Computed values

Q: What does TASK on r2SCAN geometries give for diamond-structure Ge (Fd-3m) in which Be replaces 0.781% of the atoms (N_Be = 3.4×10²⁰ cm⁻³) (neutral dopants in a periodic supercell, undoped r2SCAN lattice parameters, without SOC, CBM taken at L) (remark: not checked against measurements)?
A: The depth of the Fermi level below the VBM (pristine host, same hole density, compensating jellium) is 0.360 eV.